compound; space group; case; theory; largest Au–ligand distance in the first coordination shell [Å]; out-of-plane strain normal to (001) [%]
AuSbV2O7; C2; -1.5% (001) biaxial strain; DFT (PBEsol); 2.001; 0.835
CoAuNi2Si4; Pm; -2% biaxial strain in the (001) plane; DFT (PBEsol); 2.792; 2.240